Within r2SCAN+rVV10, La4IrTe3 [P2/c] is found to have a partial DOS of La 5d states at E_F per eV and La atom of 0.80, a partial DOS of La 4f states at E_F per eV and La atom of 0.065, a partial DOS of Ir 5d states at E_F per eV and Ir atom of 0.11, a partial DOS of Te 5s states at E_F per eV and Te atom of 0.004 and a partial DOS of Te 5p states at E_F per eV and Te atom of 0.067.
Sr₄GaSn₃ intermetallic [Pmm2] was studied in DFT (r2SCAN), where its partial DOS of Sr 4d states at E_F per eV and Sr atom equals 0.26, its partial DOS of Ga 4s states at E_F per eV and Ga atom equals 0.014, its partial DOS of Ga 4p states at E_F per eV and Ga atom equals 0.44, its partial DOS of Sn 5s states at E_F per eV and Sn atom equals 0.011 and its partial DOS of Sn 5p states at E_F per eV and Sn atom equals 0.16.
Y₄CuAg₂Zn intermetallic [R3̄m] was studied in DFT (r2SCAN), where its partial DOS of Y 4d states at E_F per eV and Y atom equals 0.78, its partial DOS of Cu 3d states at E_F per eV and Cu atom equals 0.074, its partial DOS of Ag 4d states at E_F per eV and Ag atom equals 0.060 and its partial DOS of Zn 3d states at E_F per eV and Zn atom equals 0.010.
CaNi₃Si₂ (calcium nickel silicide) [C2/m] was studied in DFT (r2SCAN), where its partial DOS of Ca 3d states at E_F per eV and Ca atom equals 0.43, its partial DOS of Ni 3d states at E_F per eV and Ni atom equals 0.62 and its partial DOS of Si 3p states at E_F per eV and Si atom equals 0.42.
La2Fe3Si5 [Ibam] was studied in DFT (r2SCAN), where its partial DOS of La 5d states at E_F per eV and La atom equals 0.36, its partial DOS of La 4f states at E_F per eV and La atom equals 0.064, its partial DOS of Fe 3d states at E_F per eV and Fe atom equals 0.66 and its partial DOS of Si 3p states at E_F per eV and Si atom equals 0.14.
FeSn2 [Fddd] was studied in DFT (r2SCAN), where its partial DOS of Fe 3d states at E_F per eV and Fe atom equals 0.50, its partial DOS of Sn 5s states at E_F per eV and Sn atom equals 0.064 and its partial DOS of Sn 5p states at E_F per eV and Sn atom equals 0.25.
La3Pd3Zn [Cmcm] was studied in DFT (r2SCAN), where its partial DOS of La 5d states at E_F per eV and La atom equals 1.04, its partial DOS of La 4f states at E_F per eV and La atom equals 0.11, its partial DOS of Pd 4d states at E_F per eV and Pd atom equals 0.17 and its partial DOS of Zn 3d states at E_F per eV and Zn atom equals 0.008.
Sc₅Sn₂Bi₂ intermetallic [Cmce] was studied in DFT (r2SCAN), where its partial DOS of Sc 3d states at E_F per eV and Sc atom equals 0.96, its partial DOS of Sn 5s states at E_F per eV and Sn atom equals 0.005, its partial DOS of Sn 5p states at E_F per eV and Sn atom equals 0.072, its partial DOS of Bi 6s states at E_F per eV and Bi atom equals 0.004 and its partial DOS of Bi 6p states at E_F per eV and Bi atom equals 0.041.
MgIn₁₄Bi intermetallic [Amm2] was studied in DFT (r2SCAN), where its partial DOS of In 5s states at E_F per eV and In atom equals 0.12, its partial DOS of In 5p states at E_F per eV and In atom equals 0.29, its partial DOS of Bi 6s states at E_F per eV and Bi atom equals 0.042 and its partial DOS of Bi 6p states at E_F per eV and Bi atom equals 0.40.
Within DFT (r2SCAN), TiNi₁₄Sn intermetallic [P4/mmm] is found to have a partial DOS of Ti 3d states at E_F per eV and Ti atom of 0.46, a partial DOS of Ni 3d states at E_F per eV and Ni atom of 1.15, a partial DOS of Sn 5s states at E_F per eV and Sn atom of 0.028 and a partial DOS of Sn 5p states at E_F per eV and Sn atom of 0.30.
Within DFT (r2SCAN), Zr₆Fe₅Co intermetallic [Immm] is found to have a partial DOS of Zr 4d states at E_F per eV and Zr atom of 0.39, a partial DOS of Fe 3d states at E_F per eV and Fe atom of 0.35 and a partial DOS of Co 3d states at E_F per eV and Co atom of 0.19.
NaLiBaSn [F-43m] was studied in DFT (r2SCAN), where its partial DOS of Ba 5d states at E_F per eV and Ba atom equals 0.17, its partial DOS of Sn 5s states at E_F per eV and Sn atom equals 0.00 and its partial DOS of Sn 5p states at E_F per eV and Sn atom equals 0.094.
Al₂C (aluminum carbide) [P3̄m1] was studied in DFT (r2SCAN), where its partial DOS of Al 3p states at E_F per eV and Al atom equals 0.098 and its partial DOS of C 2p states at E_F per eV and C atom equals 0.14.
Ti₆Fe₅Ge (titanium iron germanide) [Immm] was studied in DFT (r2SCAN), where its partial DOS of Ti 3d states at E_F per eV and Ti atom equals 0.36, its partial DOS of Fe 3d states at E_F per eV and Fe atom equals 0.46, its partial DOS of Ge 4s states at E_F per eV and Ge atom equals 0.014 and its partial DOS of Ge 4p states at E_F per eV and Ge atom equals 0.13.
La₂Rh₂Zn₁₅ intermetallic [R3̄m] was studied in DFT (r2SCAN), where its partial DOS of La 5d states at E_F per eV and La atom equals 0.85, its partial DOS of La 4f states at E_F per eV and La atom equals 0.087, its partial DOS of Rh 4d states at E_F per eV and Rh atom equals 0.62 and its partial DOS of Zn 3d states at E_F per eV and Zn atom equals 0.009.
Within DFT (r2SCAN), HfMnAl₂ intermetallic [P4/mmm] is found to have a partial DOS of Hf 5d states at E_F per eV and Hf atom of 0.54, a partial DOS of Mn 3d states at E_F per eV and Mn atom of 0.55 and a partial DOS of Al 3p states at E_F per eV and Al atom of 0.13.
Y3Ni11Ge4 [P63/mmc] was studied in DFT (r2SCAN), where its partial DOS of Y 4d states at E_F per eV and Y atom equals 0.59, its partial DOS of Ni 3d states at E_F per eV and Ni atom equals 0.87, its partial DOS of Ge 4s states at E_F per eV and Ge atom equals 0.047 and its partial DOS of Ge 4p states at E_F per eV and Ge atom equals 0.47.
V₆CrMn₂ intermetallic [C2/m] was studied in DFT (r2SCAN), where its partial DOS of V 3d states at E_F per eV and V atom equals 0.99, its partial DOS of Cr 3d states at E_F per eV and Cr atom equals 0.43 and its partial DOS of Mn 3d states at E_F per eV and Mn atom equals 0.39.
Pd₂Ag₂AuIn₂ intermetallic [C2/m] was studied in DFT (r2SCAN), where its partial DOS of Pd 4d states at E_F per eV and Pd atom equals 0.22, its partial DOS of Ag 4d states at E_F per eV and Ag atom equals 0.052, its partial DOS of Au 5d states at E_F per eV and Au atom equals 0.071, its partial DOS of In 5s states at E_F per eV and In atom equals 0.12 and its partial DOS of In 5p states at E_F per eV and In atom equals 0.38.
Within DFT (r2SCAN), Ti₂Nb₄C₃Sb₃ [C2/c] is found to have a partial DOS of Ti 3d states at E_F per eV and Ti atom of 0.48, a partial DOS of Nb 4d states at E_F per eV and Nb atom of 0.44, a partial DOS of C 2p states at E_F per eV and C atom of 0.084, a partial DOS of Sb 5s states at E_F per eV and Sb atom of 0.022 and a partial DOS of Sb 5p states at E_F per eV and Sb atom of 0.22.
BaMg₂GaSi (barium magnesium gallium silicide) [I4mm] was studied in DFT (r2SCAN), where its partial DOS of Ba 5d states at E_F per eV and Ba atom equals 0.36, its partial DOS of Ga 4s states at E_F per eV and Ga atom equals 0.016, its partial DOS of Ga 4p states at E_F per eV and Ga atom equals 0.69 and its partial DOS of Si 3p states at E_F per eV and Si atom equals 0.25.
Within DFT (r2SCAN), Ba₂Ca₃Ag₂ intermetallic [C2/m] is found to have a partial DOS of Ba 5d states at E_F per eV and Ba atom of 1.01, a partial DOS of Ca 3d states at E_F per eV and Ca atom of 0.48 and a partial DOS of Ag 4d states at E_F per eV and Ag atom of 0.023.
Hf2ZrNiPd3As4 [Pm] was studied in DFT (r2SCAN), where its partial DOS of Hf 5d states at E_F per eV and Hf atom equals 0.19, its partial DOS of Zr 4d states at E_F per eV and Zr atom equals 0.15, its partial DOS of Ni 3d states at E_F per eV and Ni atom equals 0.11, its partial DOS of Pd 4d states at E_F per eV and Pd atom equals 0.057, its partial DOS of As 4s states at E_F per eV and As atom equals 0.004 and its partial DOS of As 4p states at E_F per eV and As atom equals 0.049.
Within r2SCAN+U, FrCuNiF₆ (francium copper nickel fluoride) [Imma] is found to have a partial DOS of Cu 3d states at E_F per eV and Cu atom of 0.36, a partial DOS of Ni 3d states at E_F per eV and Ni atom of 0.088 and a partial DOS of F 2p states at E_F per eV and F atom of 0.042.
Within DFT (r2SCAN), Mg₈Sb (magnesium antimonide) [I4/mmm] is found to have a partial DOS of Sb 5s states at E_F per eV and Sb atom of 0.034 and a partial DOS of Sb 5p states at E_F per eV and Sb atom of 0.24.
CoNiAs [Pnma] was studied in DFT (r2SCAN), where its partial DOS of Co 3d states at E_F per eV and Co atom equals 0.43, its partial DOS of Ni 3d states at E_F per eV and Ni atom equals 0.30, its partial DOS of As 4s states at E_F per eV and As atom equals 0.016 and its partial DOS of As 4p states at E_F per eV and As atom equals 0.11.
Within DFT (r2SCAN), Sc₂OsGa intermetallic [P4/mmm] is found to have a partial DOS of Sc 3d states at E_F per eV and Sc atom of 0.33, a partial DOS of Os 5d states at E_F per eV and Os atom of 0.16, a partial DOS of Ga 4s states at E_F per eV and Ga atom of 0.016 and a partial DOS of Ga 4p states at E_F per eV and Ga atom of 0.32.
Within DFT (r2SCAN), Pd₄PtAu intermetallic [P4/mmm] is found to have a partial DOS of Pd 4d states at E_F per eV and Pd atom of 1.14, a partial DOS of Pt 5d states at E_F per eV and Pt atom of 1.39 and a partial DOS of Au 5d states at E_F per eV and Au atom of 0.18.
Within r2SCAN+U, Co₃AlO₆ (cobalt aluminum oxide) [C2/m] is found to have a partial DOS of Co 3d states at E_F per eV and Co atom of 0.20, a partial DOS of Al 3p states at E_F per eV and Al atom of 0.004 and a partial DOS of O 2p states at E_F per eV and O atom of 0.10.
Zr₂TiS₄ (zirconium titanium sulfide) [C2/m] was studied in DFT (r2SCAN), where its partial DOS of Zr 4d states at E_F per eV and Zr atom equals 0.66, its partial DOS of Ti 3d states at E_F per eV and Ti atom equals 0.92 and its partial DOS of S 3p states at E_F per eV and S atom equals 0.068.
Within DFT (r2SCAN), TaPt₈Al₂ intermetallic [C2/m] is found to have a partial DOS of Ta 5d states at E_F per eV and Ta atom of 0.54, a partial DOS of Pt 5d states at E_F per eV and Pt atom of 0.55 and a partial DOS of Al 3p states at E_F per eV and Al atom of 0.23.
MgIrGa₅ intermetallic [P4/mmm] was studied in DFT (r2SCAN), where its partial DOS of Ir 5d states at E_F per eV and Ir atom equals 0.38, its partial DOS of Ga 4s states at E_F per eV and Ga atom equals 0.087 and its partial DOS of Ga 4p states at E_F per eV and Ga atom equals 0.17.